DFT results

According to r2SCAN+rVV10, amorphous Ti50Zr36Si14 oxide (remark: a learned potential made the glass) has a minimum thermal conductivity κ_min at room temperature from the Cahill model of 1.1 W/(m K), a high-temperature minimum thermal conductivity (Cahill model) of 1.3 W/(m K), a longitudinal sound velocity of 6.19 km/s and a shear wave speed of 3.25 km/s.
According to r2SCAN+rVV10, amorphous In0.59Hf0.3Sn0.11O1.705 (remark: a learned potential made the glass) has a mass density (ρ) of 7.620 g/cc, a modulus of elasticity in tension of 115.730 GPa, a mean coordination of the cations of 5.906, an average distance between bonded atoms of 2.131 Å and a formation energy per atom of -2.409 eV per atom.
According to DFT-r2SCAN, amorphous Si0.61Sr0.39O1.61 (remark: a learned potential made the glass) has a static relative permittivity of 8.390.
According to DFT-HSE06, Lu at the Hf position (LuHf) in amorphous Al0.25Hf0.125O0.625 (averaged over sites) (remark: this method failed its lab check; a learned potential made the glass) has a charge-state transition level (-/0) referenced to the VBM of 0.98 eV and a charge-state transition level (-/0) under the CBM of 4.75 eV.
At the r2SCAN+rVV10 level, amorphous Si0.61Al0.39OxNy (N/(N+O) = 0.42) (remark: a learned potential made the glass) shows an electronic dielectric constant of 3.18 and a static relative permittivity of 7.53.
At the r2SCAN+rVV10 level, amorphous As19Sb22Se59 (remark: a learned potential made the glass) shows a mean Born charge of As of 1.82 e, a mean Born charge of Sb of 3.07 e and a mean Born charge of Se of -1.72 e.
According to r2SCAN+rVV10, amorphous Ta0.88Si0.12O2.44 (remark: a learned potential made the glass; this method failed its lab check; its conductivities tend to be low) has a thermal conductivity (Allen-Feldman, 100 K) of 0.351 W/(m K), a thermal conductivity (Allen-Feldman, 150 K) of 0.463 W/(m K), a thermal conductivity (Allen-Feldman, 200 K) of 0.541 W/(m K), a thermal conductivity (Allen-Feldman, 250 K) of 0.598 W/(m K), a thermal conductivity (Allen-Feldman, 400 K) of 0.700 W/(m K) and a thermal conductivity (Allen-Feldman, 500 K) of 0.735 W/(m K).
According to r2SCAN+rVV10, amorphous In6Sb13Se81 (remark: a learned potential made the glass) has a harmonic specific heat at 100 K of 0.215 J/(g K), a harmonic specific heat at 150 K of 0.249 J/(g K), a harmonic specific heat at 200 K of 0.264 J/(g K), a harmonic specific heat at 250 K of 0.272 J/(g K), a harmonic specific heat at room temperature of 0.276 J/(g K) and a harmonic specific heat at 400 K of 0.281 J/(g K).